formula	symmetry	system	method	remark	result
GeH4 adsorbed on bare Pd(111)	-	coverage 0.95 per nm², reacted: split into GeH (on Pd) and 3 × H (on Pd), 3 Ge-H bonds opened	RPBE	the same calculation in r2SCAN+rVV10 missed its lab check	reactive chemisorption energy, gas-phase reference (negative = exothermic) -2.70 eV
amorphous In-Ga oxide (In:Ga = 1:5)	-	Ga atom (neighbours O at 1.90, 1.91, 1.93 and 1.94 Å; H at 1.71 Å; nearest metal Ga at 2.84 Å; 1.71 Å from the defect) at an O vacancy with one H 2.9 Å away (charge -1; as H on metal; the missing O was bonded to 4 Ga; the metals nearest to the vacant site are Ga at 1.4 Å, Ga at 1.5 Å, Ga at 2.4 Å, Ga at 3.5 Å and Ga at 3.8 Å)	LAK on r2SCAN geometries	such values missed their lab check; a learned potential made the glass; metals trap two of the electrons, and in HSE06 such forms are almost never as stable as charge +1; the sign means little, as η is near 1	C_Q (e²qQ/h) of ⁷¹Ga -16.8 MHz; electric field gradient asymmetry parameter 0.91
intermediate of the gas-phase reaction CoCp(CO)2 + Si(OCH3)(OSiH3)3 → Co(CH3O)(CO)2 + Si(OSiH3)3(cyclo[CHCHCHCHCH])	-	singlet, with both the old and the new bonds; second reactant: a molecular model of a methoxy group; surface modeled: silica	PW6B95-D3(BJ)//ωB97X-D3(BJ)	not checked against measurements	enthalpy relative to the separated reactants at 298 K 185.9 kJ/mol
cubic La2O3	-	titanium interstitial defect (Ti_i)	HSE06	a lower state may be missing; a further charge may be stable; this method missed its lab check	maximum stable charge state 4 e; lowest stable charge state q 0.00 e
hydroxylated α-Al2O3(0001) (15.3 bridging OH/nm²)	-	band of the bend of OH bonded to two Al (mixed with the antisymmetric Mo-F stretch of F bonded to Mo; the 7th highest in wavenumber of 7 such; one mode per cell) at the reacting site before the step O-H* + (O)2MoF4* → (O)3MoF3* + HF (earlier: MoF6 binds at O-H and loses F as HF, then the grafted group loses F as HF to another O-H), 1.4 nm² surface cell	r2SCAN+rVV10	not checked against measurements; less sure, as it couples to atoms that were held	IR band intensity per simulation cell (electric field along the surface normal) 6.0 km/mol
Ru(CO)4 adsorbed on Ru/Si-terminated CsCl-type RuSi(110) precovered with 5.1 Cl per nm²	-	supercell area of 0.97 nm²	r2SCAN+rVV10//rev-vdW-DF2	the same calculation in rev-vdW-DF2 missed its lab check on clean surfaces; the layer rearranges into a higher form than its reference, and a lower one may exist; it may split as it lands	adsorption energy relative to that on the clean surface (positive = destabilized) 0.31 eV
AlAs(110) surface without adsorbates	-	reaction AsH2C(CH3)3(g) → AsH2* + C(CH3)3* (dissociative adsorption; AsH2 goes to the As atom and C(CH3)3 to the Al atom) at two bonded surface atoms (bare Al and bare As), 1.36 nm² supercell	RPBE//r2SCAN+rVV10	not checked against measurements	pre-reaction adsorption energy, negative when bound -0.31 eV; energy of the product relative to the separated reactants 0.24 eV
α-cristobalite SiO2(101) with 4.9 single silanols per nm²	-	reaction O-SiH2(NEt2)* + NH2 → O-SiH2(NEtCHMe)* + NH3 (hydrogen abstraction by a radical; following O-H* + SiH2(NEt2)2 → O-SiH2(NEt2)* + HNEt2; the grafted Si is bonded to one O of the surface), 1.63 nm² cell	transition-state theory on HSE06-D3(BJ)//r2SCAN+rVV10 with a CCSD(T) cluster correction	not checked against measurements; depends by tenths of an eV on whether the radical is hydrogen-bonded; depends on whether the radical takes a hydrogen bond	log10 of the first-order rate constant in s⁻¹ for barrier crossing from the adsorbed state at 100 °C 5.5; log10 of the first-order rate constant in s⁻¹ for barrier crossing from the adsorbed state at 200 °C 7.2
a Si dangling bond (backed by three C) near the interface of SiO2 on the polar faces of 4H-SiC	-	0.8 Å into the 4H-SiC from interface 1, the Si face, (0001), of 4H-SiC against SiO2, total charge 0, reaction: Si• + H2S → Si-SH + H	HISS + transition-state theory with a kT/h prefactor	one path at one site in one model; more than one step, with one saddle converged; not checked against measurements	log10 of the ZPE-corrected forward rate constant in s⁻¹ at 125 °C -6.0; log10 of the ZPE-corrected forward rate constant in s⁻¹ at 400 °C 2.0
the reaction CH3CH2OH* → CH3CH2O* + H* on Ir(111) precovered with 1.9 (EtCp) per nm²	-	1.61 nm² cell	rev-vdW-DF2	not checked against measurements	ΔE_rxn (species adsorbed separately) 0.17 eV
4H-SiC	-	sulfur substituting for silicon (S_Si), 4H polytype, charge -1, Cs symmetry, atom: the defect's S, with 3 C as neighbours	PBEsol at r2SCAN's lattice	-	Einstein wavenumber ν̃_E in the stiffest direction with the remaining atoms held fixed (supercell of 96 sites, one k-point) 377 cm⁻¹
Ti5Si3	P63/mcm	V_Si–Ar complex, Ar adjacent to 8 Ti	r2SCAN+rVV10 on rescaled r2SCAN geometries	not checked against measurements	binding energy of interstitial argon to the vacancy excluding ZPE (positive for attraction) 0.80 eV; zero-point-corrected vacancy binding energy E_bind of interstitial Ar (ZPE from r2SCAN, positive when binding is favorable) 0.81 eV
ZnS	F-43m	pure shear stress on the (111) plane in the [11-2] direction	PBEsol	-	true shear stress τ at γ = 42% 5.21 GPa; true shear stress τ at γ = 45.5% 5.39 GPa; true shear stress τ at γ = 49% 5.47 GPa; true shear stress τ at γ = 50.9% 5.50 GPa; true shear stress τ at γ = 52.5% 5.49 GPa; true shear stress τ at γ = 54.2% 5.40 GPa
As dangling bond backed by two Ga and one As, near the Al2O3/As-terminated GaAs(001) interface	-	1.2 Å into the GaAs from interface 1, the upper As-terminated (001) face of GaAs against Al2O3, total charge 0, reaction: As• + HF → As-F + H	RPBE + transition-state theory with a kT/h prefactor	one path at one site in one model; the released atom ends up bonded, not free; an end point may not be fully relaxed; more than one step, with one saddle converged; not checked against measurements	log10 kr (s⁻¹, ZPE-corrected, T = 125 °C) 1.9; log10 kr (s⁻¹, ZPE-corrected, T = 400 °C) 6.6
transition state of the gas-phase protolysis Co(Me-amd)2 + N2H4 → Co(Me-amd)(NH2NH) + HMe-amd	-	quartet path; HMe-amd: N,N'-dimethylacetamidine, Me-amd: N,N'-dimethylacetamidinate	ωB97X-D3(BJ)	-	imaginary-mode wavenumber (magnitude) 993 cm⁻¹; sum of Hirshfeld charges on the atoms of the first reactant 0.05 e; sum of atomic spin populations over the first reactant 2.90
Cl/Co(0001) with 14.3 Cl atoms nm⁻² adsorbed on the originally clean surface	-	0.63 nm² supercell	RPBE//r2SCAN+rVV10	a rebuilt layer, which a real surface needn't reach; r2SCAN+rVV10 missed its lab check on level shifts	work function 6.38 eV; change in work function from the unmodified surface 1.55 eV
BiSbTe3	P2/m	zinc interstitial defect (Zn_i), ordered structure, atoms exchanged with the bulk elements	rev-vdW-DF2 with HSE06 band edges	an unsure finite-size correction; a lower state may be missing; not checked against measurements	defect formation enthalpy with the Fermi energy at midgap 0.35 eV; thermodynamically stable charge state at EF = E_VBM + Eg/2 2 e
β-Si3N4	P63/m	complex formed by a vacant nitrogen site and carbon substituting for silicon (Va_N–C_Si), on N bonded to 3 Si at 1.73 Å on average, magnetization 1 μB per cell at charge 0 and 0 μB per cell at charge -1, not the lowest-energy form at charge -1	HSE06	such barriers missed their lab check, and real ones can be far lower	classical activation energy for electron capture at charge 0, from the CC diagram 0.19 eV; ΔEb for e⁻ capture (Marcus), initial charge state 0 0.01 eV; Marcus barrier for hole capture in charge state -1 1.12 eV
rutile TiO2	P42/mnm	indium substituting for titanium (In_Ti)	DD-RSH-CAM	set by a bond between the host's own atoms, which hardly bind the guest; this method missed its lab check	transition level (+1/-1) above Ev 0.83 eV; transition level (+1/-1) below Ec 3.28 eV
Mo	Im-3m	Mn_Mo-C_i pair, supercell of 108 sites, pair distance 2.13 Å, 4 shared host neighbours, C with 5 neighbouring Mo	r2SCAN	not checked against measurements; the functionals find different magnetic states; this functional magnetizes the host in some of these cells, perhaps spuriously; the interaction reaches far, so further shells and periodic images may matter	Eb (positive if bound) 0.086 eV
vacancy of In beside an adatom of H in free-standing monolayer InSe	-	-	HSE06	such sites, shapes and spins missed their lab check	total magnetic moment (spin only) in charge state -1 1 μB; H–Se bond length to the nearest neighbor (q = -1) 1.47 Å; H height above the top atomic layer in charge state -1 1.01 Å; Bader charge on H (q = -1) -0.07 e; total magnetic moment (spin only) in charge state -2 0.0 μB; H–Se bond length to the nearest neighbor (q = -2) 1.47 Å
decomposition of surface-bound CH2C(O)CHC(CH)O to surface-bound CH2C(O)CHC(C)O and hydrogen adatom on Rh(100)	-	-	rev-vdW-DF2	this method missed its lab check	activation barrier relative to the adsorbed reactant 0.64 eV
hydroxylated (-111) facet of m-HfO2 bearing 2.3 terminal and 2.3 bridging OH groups plus 2.3 adsorbed H2O per nm²	-	Cl atom (bonded to Mo) of intact adsorbed MoO2Cl2, adsorbate coverage of 0.76 per nm²	r2SCAN ΔSCF on r2SCAN+rVV10 geometries	not checked against measurements; a bond of the surface opens	ΔBE(Cl 2p3/2) vs. Cl bonded to Mo in MoO2Cl2(g) -2.77 eV; initial-state contribution to the chlorine 2p3/2 chemical shift from chlorine bonded to molybdenum in MoO2Cl2 vapour -1.41 eV; final-state contribution to the Cl 2p3/2 core-level shift relative to Cl bonded to Mo in gas-phase MoO2Cl2 -1.36 eV
Si(110), with one H on each top Si atom	-	etch step Cl2(g) → Cl (on the site's neighbour Si) + Cl (on the site's own Si), with the surface's Si-Si parted (the first reaction of Cl2 near the Si-Si back bond of (*Si)(*SiH)2SiH), 1.25 nm² cell	HSE06-D3(BJ)//r2SCAN+rVV10 with a ωB97M-V cluster correction	r2SCAN+rVV10 missed its lab check on barriers; another bond may react more easily	E(TS) − E(adsorbed reactants) 1.18 eV; barrier height relative to the separated reactants 1.03 eV; reverse activation energy 3.75 eV; Ea,overall (largest value of later-state energy minus earlier-state energy) 1.18 eV